DFT-r2SCAN predicts that copper on the ruthenium site (CuRu) in tetragonal RuCo (P4/mmm, tetragonal) (1 of 16 replaced) (remark: doubtful) has a net spin magnetisation per cell of 24.81 μ_B. PW91 predicts that a neutral gallium vacancy defect (VGa) (6-fold site) in orthorhombic AlGa3Mg2O8 (Imm2, orthorhombic) (28-atom host supercell) has a net spin magnetisation per cell of 3 μ_B and a largest single-site spin moment (m_max) of 0.461 μ_B. DFT-PBE gives nitrogen on the oxygen site (NO) (3-fold site) in orthorhombic disodium chromate (Cmcm, orthorhombic) (with 4.17% nitrogen) a net spin magnetisation per cell of 1 μ_B and a largest single-site spin moment (m_max) of 0.440 μ_B. DFT-r2SCAN gives a neutral magnesium vacancy defect (VMg) (site 1 of 3) in trigonal ordered Mg0.5Zn0.5O (P3m1, trigonal) (48-atom host supercell) (remark: doubtful: the moment doesn't fit the electron count, so bands are partly filled on this k-mesh) a net spin magnetisation per cell of 1.841 μ_B and a largest single-site spin moment (m_max) of 0.271 μ_B. rev-vdW-DF2 gives a neutral tellurium-on-antimony antisite (TeSb) in trigonal YGe2SbTe5 (P3m1, trigonal) (36-atom host supercell) (remark: doubtful: the moment doesn't fit the electron count, so bands are partly filled on this k-mesh) a net spin magnetisation per cell of 0.556 μ_B and a largest single-site spin moment (m_max) of 0.111 μ_B. DFT-r2SCAN predicts that vanadium on the titanium site in orthorhombic SnTiO4 (Cmmm, orthorhombic) (1 of 4 replaced) has a net spin magnetisation per cell of 1 μ_B and a largest single-site spin moment (m_max) of 0.982 μ_B. DFT (LDA) gives bismuth on the tellurium site (BiTe) in trigonal Cd3S2Te (P3m1, trigonal) (-3% biaxial strain in the (0001) plane (indexed on the ordered cell), 1 in 4) (remark: doubtful: the moment doesn't fit the electron count, so bands are partly filled on this k-mesh) a net spin magnetisation per cell of 0.666 μ_B and a largest single-site spin moment (m_max) of 0.173 μ_B. DFT (LDA) predicts that a neutral selenium-on-tungsten antisite (SeW) (next to 6 Se) in trigonal ordered WS0.5Se1.5 (P3m1, trigonal) (24-atom host supercell) has a net spin magnetisation per cell of 0.003 μ_B and a largest single-site spin moment (m_max) of 0.001 μ_B.